DFT results

[LAK on r2SCAN geometries] amorphous mixed oxide of indium, gallium and zinc in the atomic proportions 3:1:2, In atom (neighbours O at 2.11, 2.12, 2.16, 2.19, 2.21 and 2.24 Å; nearest metal In at 3.13 Å; 4.6 Å from the defect) at an O vacancy (charge +1; the missing O was bonded to 2 In and 1 Ga; nearest metals Ga at 1.7 Å, In at 2.2 Å, In at 2.4 Å, Ga at 3.2 Å and Zn at 3.4 Å) (remark: not checked against measurements; a learned potential made the glass; it may ionize in a larger cell; the isotropic part lacks core polarization; this form is never the stable one in HSE06): isotropic ¹¹⁵In hyperfine coupling = 65.2 MHz, principal ¹¹⁵In hyperfine value (smallest in size) = 60.9 MHz, principal ¹¹⁵In hyperfine value (middle in size) = 61.4 MHz, principal ¹¹⁵In hyperfine value (largest in size) = 73.4 MHz
[binary-encounter-Bethe (BEB) theory on Hartree-Fock orbitals with an ωB97M-V threshold] gaseous TaCl4(NHtBu), name: (tert-butylamido)tetrachlorotantalum (remark: not checked against measurements; Hartree-Fock's electronic state may differ from DFT's): peak total electron-impact ionization cross section = 27.5 Å², electron energy at the peak of the ionization cross section = 75 eV